Computed values

compound & space group & case & theory & remark & surface formation energy [J m-2] \\
\hline
NiCoS2 & P-3m1 & (10-10) surface, 11.6 Å film & LDA & doubtful: it includes the strain energy of another functional's geometry & 0.77 \\